Simulation summary

## Pt3Te3SeS2 [R3]
PET-OMat-S (machine-learned potential) results
Hill shear modulus: 33.65 GPa
aggregate Young's modulus Y (VRH): 82.29 GPa
C11: 145.9 GPa
C12: 45.56 GPa
C13: 26.54 GPa
C33: 42.97 GPa

## tetragonal TiNbO4 [I-4m2], neutral niobium vacancy (VNb), 30-site supercell
DFT-PBE results
average displacement of first-nearest-neighbor atoms away from the defect site: 0.193 Å
maximum host-atom displacement: 0.350 Å

## trigonal HfNbAlC [P-3m1], (11-20) surface plane, film 8.0 angstroms in thickness
DFT-PBEsol results
work function: 3.44 eV

## Pt3PdGe2Si2 [Pm], Ga substituting for Si (8-fold site), 1 in 8
DFT-r2SCAN results
DOS near EF (about ±0.4 eV): 0.241 states/eV per atom

## InGaNAs [P3m1], (11-20) surface, 7.5 Å film
DFT (LDA) results
electron affinity (EA): 4.70 eV

## hexagonal ordered W0.5Mo0.5Te2 [P-6m2], iodine atom occupying a tellurium lattice site (ITe) (next to 3 W), +1% biaxial strain in the (0001) plane, 1/16 doping
rev-vdW-DF2 results
length of lattice vector a: 3.571 Å
c: 14.16 Å
avg. dopant–NN distance (3 neighbors): 2.766 Å
relative change in volume per atom: 1.166 %

## monoclinic Ga5N4As [Cm]
DFT-PBE results
mean nearest-neighbour (NN) distance of nitrogen for a coordination number of 4: 2.011 Å

## tetragonal TiSiO4 [I4_1md]
DFT-PBE results
length of lattice vector a: 6.246 Å
c: 5.752 Å

## 3C-SiC [F-43m], (110) surface, 7.8 Å film, hydrogen-capped
RPBE+D3 results
VBM depth below vacuum: 5.04 eV

## rhombohedral ordered Cd0.5Zn0.5S [R3m], (11-20) surface plane, film 7.9 angstroms in thickness
DFT-PBE results
remark: doubtful: it includes the strain energy of another functional's geometry
surface energy σ: 0.31 J/m^2

## KNa [Pm-3m]
DFT-PBEsol results
B0: 5 GPa

## HfTa2C3 [I4/mmm], (001) surface, 13.5 Å film
rev-vdW-DF2 results
remark: doubtful: it includes the strain energy of another functional's geometry
surface energy σ: 1.97 J/m^2

## monoclinic ordered Sb2Se1.5Te1.5 [C2/m], ultrathin sheet, number of layers: 2
PBE+D3(BJ) results
electron effective mass: 0.10 mₑ

## tetragonal HfCuGe [I4/mmm], (001) surface plane, film 20.0 angstroms in thickness
DFT-PBEsol results
work function: 3.48 eV

## trigonal CrMnTe2 [P-3m1]
DFT-PBE results
length of lattice vector a: 4.175 Å
c: 5.989 Å
theoretical density: 6.650 g cm⁻³
average nearest-neighbor distance: 2.828 Å
separation of the closest pair of atoms: 2.818 Å

## rhombohedral ordered In0.5Ga0.5Se [R3m]
DFT (LDA) results
remark: doubtful: it includes the strain energy of another functional's geometry
ΔHf: -0.49 eV atom⁻¹

## hexagonal NbWSe4 [P-6m2], neutral niobium-on-tungsten antisite defect (NbW), vs. pure elements, 24 atoms/cell
rev-vdW-DF2 results
formation enthalpy: -0.98 eV

## orthorhombic Mo3ReS8 [Pmm2]
r²SCAN+rVV10 results
remark: doubtful: the cell isn't fully relaxed
DOS near EF (about ±0.4 eV): 0.238 states/eV per atom

## orthorhombic Al6P2AsSb3 [Pmm2]
PBE0+D3(BJ) results
calculated widest band gap in the vicinity of the Fermi level: 2.151 eV
calculated E_gap (HOMO-LUMO): 2.151 eV

## cubic Au [Fm-3m], substitutional silver impurity (AgAu), 1 in every 27 substituted
DFT-PBEsol results
remark: doubtful
DOS near EF (about ±0.4 eV): 0.342 states/eV per atom

## orthorhombic TiTaSi4 [F222], (110) surface plane, film 8.3 angstroms in thickness
DFT-PBEsol results
average nearest-neighbor distance: 2.507 Å
distance between the top and bottom atomic planes of the slab: 7.233 Å
separation of the closest pair of atoms: 2.472 Å

## tetragonal ordered Hf0.5Zr0.5N [P4/mmm]
DFT-r2SCAN results
volume per atom: 11.8 Å^3/atom

## LiRuGa2 [Fm-3m], Ag substituting for Li, 1 in 8
DFT-PBE results
DOS near EF (about ±0.4 eV): 0.404 states/eV per atom

## tetragonal NbP [I4_1md], (110) surface plane, film 5.9 angstroms in thickness
WC results
remark: doubtful: it includes the strain energy of another functional's geometry
surface energy σ: 2.44 J/m^2

## BaSrHf2O6 [Fm-3m]
MACE-MPA-0 (machine-learned potential) results
volume per atom: 14.5 Å^3/atom

## tetragonal CoNiAl2 [P4/mmm], (110) surface plane, film 4.0 angstroms in thickness
DFT-PBE results
work function: 4.72 eV

## CsCl-type RuAl
DFT-PBE results
DOS near EF (about ±0.4 eV): 0.732 states/eV per atom

## rhombohedral ScBi2AlO6 [R3], neutral lithium interstitial (Li_i), vs. pure elements, 40 atoms/cell
DFT-PBEsol results
formation enthalpy: 1.20 eV

## rhombohedral ordered LiTa0.5Nb0.5O3 [R-3], (11-20) surface plane, film 10.3 angstroms in thickness
DFT-PBEsol results
surface energy σ: 1.10 J/m^2

## monoclinic ordered Si2.5Ge0.5N4 [Cc]
DFT-r2SCAN results
length of lattice vector a: 7.805 Å
length of lattice vector b: 13.56 Å
c: 5.674 Å
conventional-cell β: 90.60 degrees

## rhombohedral ordered Sc0.5In0.5N [R-3m], (11-20) surface plane, film 6.5 angstroms in thickness
DFT-PBEsol results
calculated smallest direct gap: 0.386 eV

## rhombohedral ordered Ga0.8Al0.2Sb [R3m], (11-20) surface plane, film 4.4 angstroms in thickness
r²SCAN+D3(BJ) results
VBM depth below vacuum: 5.11 eV